| compound | symmetry | case | method | remark | result |
|---|---|---|---|---|---|
| platinum(II) sulfide | P4₂/m, no. 84 | applied [100]–[001] shear of +2.25% | GFN1-xTB (tight binding) | doubtful | hole mass (harmonic mean over directions) 0.748 m_e |
| ordered HfPtS₁.₅Se₂.₅ | P3m1, no. 156 | - | r2SCAN+D3(BJ) | - | hole mass (harmonic mean over directions) 1.470 m_e |
| C₇H₄Cl₂O | P2₁, no. 4 | (001)-plane biaxial strain: +1.5% | r2SCAN+D3(BJ) | doubtful | hole mass (harmonic mean over directions) 2.799 m_e |
| InAl7As7P | Cm | -1.5% biaxial strain in the (100) plane | DFT-PBEsol | - | hole mass (harmonic mean over directions) 0.256 m_e; energy relative to the unstrained cell 5.257 meV/atom; mean in-plane stress, positive in tension -2.427 GPa |
| CaRuO₄ | I4₁/amd, no. 141 | (001)-plane biaxial strain: -3% | DFT-r2SCAN | - | hole mass (harmonic mean over directions) 2.926 m_e; largest spin moment on one atom 1.069 μB; mean in-plane stress, positive in tension -5.081 GPa |
| CH₇P₇O₄ | Pc, no. 7 | at 1.5 GPa | r2SCAN+D3(BJ) | doubtful | hole mass (harmonic mean over directions) 1.412 m_e |
| Ag₃Zn₂F₇ | I4/mmm, no. 139 | at 16 GPa | DFT-PBEsol | - | hole mass (harmonic mean over directions) 2.604 m_e |
| KAlSe₂ | I4/mcm, no. 140 | (001)-plane biaxial strain: -1.2% | HLE17 | - | hole mass (harmonic mean over directions) 1.488 m_e; median energy of the optical transitions 6.980 eV |
| MgSnZn₄O₆ | P3, no. 143 | - | DFT-PBEsol | doubtful | hole mass (harmonic mean over directions) 4.395 m_e |
| W3MoO12 | I4mm | - | DFT-r2SCAN | doubtful | hole mass (harmonic mean over directions) 1.611 m_e |
| C₈H₂₀Cl₄Se₂Sn | P2₁/c, no. 14 | at 0.5 GPa | r2SCAN+D3(BJ) | - | hole mass (harmonic mean over directions) 2.778 m_e |
| C₂N₂Te₃ | Pnma, no. 62 | - | r2SCAN+rVV10 | doubtful | hole mass (harmonic mean over directions) 0.817 m_e |
| InTeCl | C2/m | - | r2SCAN+rVV10 | doubtful: the cells may differ in a second way, such as a distortion that only some of them made, so their differences needn't come from the stated change | hole mass (harmonic mean over directions) 0.805 m_e |
| Mg₃SnSi₂O₈ | C2/m, no. 12 | (100)-plane biaxial strain: -2% | DFT-r2SCAN | - | hole mass (harmonic mean over directions) 2.488 m_e; energy relative to the unstrained cell 6.298 meV/atom; mean in-plane stress, positive in tension -3.986 GPa |
| ordered AlP₀.₄As₀.₂Sb₀.₄ | Imm2, no. 44 | at 6 GPa | DFT-PBEsol | - | hole mass (harmonic mean over directions) 0.260 m_e |
| K5AgO2Se | P4/mmm | - | PBEsol+D3 | doubtful | hole mass (harmonic mean over directions) 2.148 m_e |
| Cs₂InCl₅ | P4/mmm, no. 123 | +1% uniaxial strain parallel to [100] | DFT (LDA) | doubtful | hole mass (harmonic mean over directions) 1.851 m_e |
| ordered Mg₀.₄Hg₀.₄Zn₀.₂S | R3m, no. 160 | - | DFT-PBEsol | - | hole mass (harmonic mean over directions) 0.272 m_e |
| Hf₂RuPdP₂ | Ama2, no. 40 | - | LAK | - | hole mass (harmonic mean over directions) 0.390 m_e |
| AgNa₂VSe₄ | I-42m, no. 121 | - | DFT-r2SCAN | - | hole mass (harmonic mean over directions) 0.717 m_e |
| CsK₂Ag₃C₆ | C2/m, no. 12 | - | DFT-PBEsol | - | hole mass (harmonic mean over directions) 0.956 m_e |
| lanthanum yttrium oxide | P-6m2, no. 187 | (0001)-plane biaxial strain: +1.6% | DFT-PBEsol | - | hole mass (harmonic mean over directions) 1.609 m_e; energy relative to the unstrained cell 6.481 meV/atom; mean in-plane stress, positive in tension 3.247 GPa |
| C₁₆H₁₀HgN₄O₂ | P-1, no. 2 | - | DFT (LDA) | - | hole mass (harmonic mean over directions) 1.777 m_e |
| titanium orthosilicate | I4₁/a, no. 88 | - | revTPSS | doubtful | hole mass (harmonic mean over directions) 1.424 m_e |
| K₂ScTlI₆ | R3, no. 146 | - | DFT-PBEsol | doubtful | hole mass (harmonic mean over directions) 1.234 m_e |
| Cs₂CaMn₂Te₄ | C2/m, no. 12 | - | DFT-PBEsol | doubtful | hole mass (harmonic mean over directions) 0.543 m_e |
| ordered Cd₀.₂Zn₀.₈Se₀.₂Te₀.₈ | Imm2, no. 44 | - | SG4 | - | hole mass (harmonic mean over directions) 0.195 m_e; shear modulus (Hill average) 21.19 GPa; Young's modulus (Hill average) 55.80 GPa; Poisson's ratio (Hill average) 0.317; longitudinal speed of sound in a polycrystal 3.710 km/s |
| Sr3Sb2O8 | R-3m | +1% biaxial strain in the (0001) plane | DFT-r2SCAN | doubtful | hole mass (harmonic mean over directions) 3.057 m_e |
| HgClI | P2₁/m, no. 11 | - | r2SCAN+rVV10 | - | hole mass (harmonic mean over directions) 1.154 m_e; shear modulus (Hill average) 5.21 GPa; Young's modulus (Hill average) 13.51 GPa; Poisson's ratio (Hill average) 0.297 |
| C₈H₆F₄ | P-1, no. 2 | - | r2SCAN+D3(BJ) | doubtful | hole mass (harmonic mean over directions) 5.373 m_e |
| Cs₂ThCl₆ | Fm-3m, no. 225 | - | HLE16 | doubtful | hole mass (harmonic mean over directions) 3.867 m_e |
| WMo3S6Se2 | Imm2 | at 0.5 GPa | r2SCAN+D3(BJ) | - | hole mass (harmonic mean over directions) 0.738 m_e |